DFT results

beta-trisilicon tetranitride (P6_3/m, No. 176), vacancy on the nitrogen sublattice next to carbon incorporated on the nitrogen sublattice, charge -1, spin 1/2, on the N site with 3 Si at a mean 1.73 Å and the N site with 3 Si at a mean 1.74 Å, about Cs symmetry, nucleus: N with 3 Si at 1.72 to 1.75 Å, 1.75 Å from the atom with the most spin, mean of 2 alike
functional: HSE06
nitrogen-14 hyperfine interaction tensor eigenvalue closest to zero: 11.3 MHz
¹⁴N A-tensor eigenvalue of intermediate magnitude: 11.4 MHz
¹⁴N hyperfine A-tensor eigenvalue with the largest absolute value: 17.0 MHz
core-polarization correction to the ¹⁴N Fermi-contact hyperfine coupling: -1.47 MHz